Simulation summary

With r²SCAN+rVV10, we obtain for Li2PbCdBr6 (#146) an electric field gradient (EFG) Vzz at lead nuclei of 5.03 ×10²¹ V/m², a (Vxx − Vyy)/Vzz at the Pb site of 0.00, an electric field gradient (EFG) Vzz at cadmium nuclei of 1.02 ×10²¹ V/m² and a (Vxx − Vyy)/Vzz at the Cd site of 0.00.

Calculations on Ca3USc2As6 (C2/m) with r²SCAN yield an electric field gradient (EFG) Vzz at scandium nuclei of 0.29 ×10²¹ V/m², a (Vxx − Vyy)/Vzz at the Sc site of 0.01, a magnitude of CQ(Sc) of 1.52 MHz and a highest ν_NQR(Sc) of 0.325 MHz.

With r²SCAN, we obtain for Ca3Pd2Cu (Pnma) an electric field gradient (EFG) Vzz at copper nuclei of 5.70 ×10²¹ V/m², a (Vxx − Vyy)/Vzz at the Cu site of 0.12, a magnitude of CQ(Cu) of 30.3 MHz and a highest ν_NQR(Cu) of 15.2 MHz.

With r²SCAN, we obtain for Sr2Cu3Ge5 (#72) an electric field gradient (EFG) Vzz at strontium nuclei of 2.08 ×10²¹ V/m², a (Vxx − Vyy)/Vzz at the Sr site of 0.33, a magnitude of CQ(Sr) of 15.4 MHz and a highest ν_NQR(Sr) of 2.54 MHz.

With r²SCAN, we obtain for La3Au3Al (C2/m) an electric field gradient (EFG) Vzz at aluminum nuclei of 1.82 ×10²¹ V/m², a (Vxx − Vyy)/Vzz at the Al site of 0.13, a magnitude of CQ(Al) of 6.44 MHz and a highest ν_NQR(Al) of 1.93 MHz.

With r²SCAN, we obtain for HfFe4P2 (#136) an electric field gradient (EFG) Vzz at phosphorus nuclei of 0.63 ×10²¹ V/m² and a (Vxx − Vyy)/Vzz at the P site of 0.42.

With r²SCAN, we obtain for RaAlSi5O2N7 (#1) an electric field gradient (EFG) Vzz at radium nuclei of -11.7 ×10²¹ V/m², a (Vxx − Vyy)/Vzz at the Ra site of 0.17, an electric field gradient (EFG) Vzz at aluminum nuclei of 0.51 ×10²¹ V/m², a (Vxx − Vyy)/Vzz at the Al site of 0.94, a magnitude of CQ(Al) of 1.81 MHz and a highest ν_NQR(Al) of 0.483 MHz.

With r²SCAN, we obtain for Sc6ZnP2 (#189) an electric field gradient (EFG) Vzz at zinc nuclei of -1.00 ×10²¹ V/m², a (Vxx − Vyy)/Vzz at the Zn site of 0.00, a magnitude of CQ(Zn) of 2.95 MHz, a highest ν_NQR(Zn) of 0.884 MHz, an electric field gradient (EFG) Vzz at phosphorus nuclei of 0.88 ×10²¹ V/m² and a (Vxx − Vyy)/Vzz at the P site of 0.00.

Calculations on Y4MgAg2Zn (#166) with r²SCAN yield an electric field gradient (EFG) Vzz at magnesium nuclei of -0.59 ×10²¹ V/m², a (Vxx − Vyy)/Vzz at the Mg site of 0.00, a magnitude of CQ(Mg) of 2.84 MHz, a highest ν_NQR(Mg) of 0.853 MHz, an electric field gradient (EFG) Vzz at zinc nuclei of 2.05 ×10²¹ V/m² and a (Vxx − Vyy)/Vzz at the Zn site of 0.00.

With r²SCAN, we obtain for YSc2InC (#123) an electric field gradient (EFG) Vzz at indium nuclei of 4.37 ×10²¹ V/m², a (Vxx − Vyy)/Vzz at the In site of 0.00, a magnitude of CQ(In) of 81.7 MHz, a highest ν_NQR(In) of 13.6 MHz and an electric field gradient (EFG) Vzz at carbon nuclei of 0.02 ×10²¹ V/m².

With r²SCAN, we obtain for Ta6Nb5Sb (#71) an electric field gradient (EFG) Vzz at antimony nuclei of 1.24 ×10²¹ V/m², a (Vxx − Vyy)/Vzz at the Sb site of 0.26, a magnitude of CQ(Sb) of 16.3 MHz and a highest ν_NQR(Sb) of 4.81 MHz.

Calculations on Ti2NiZn (#99) with r²SCAN yield an electric field gradient (EFG) Vzz at nickel nuclei of -2.44 ×10²¹ V/m², a (Vxx − Vyy)/Vzz at the Ni site of 0.00, a magnitude of CQ(Ni) of 9.57 MHz, a highest ν_NQR(Ni) of 4.78 MHz, an electric field gradient (EFG) Vzz at zinc nuclei of -1.66 ×10²¹ V/m² and a (Vxx − Vyy)/Vzz at the Zn site of 0.00.